First-principles data

| crystal | space group | case | functional | remark | surface energy [J/m2] |
|---|---|---|---|---|---|
| ordered InP0.8As0.2 | Imm2, No. 44 | (100) surface plane, 8.5 Å film | DFT-r2SCAN | doubtful: it includes the strain energy of another functional's geometry | 0.7 |